Calculated properties

1. NaAs [P2_12_12_1, No. 19]: r²SCAN+rVV10 G-modulus 11 GPa, Young's modulus E 29 GPa
2. BaNi2P3 [Cmcm, No. 63]: r²SCAN G-modulus 33 GPa, Young's modulus E 84 GPa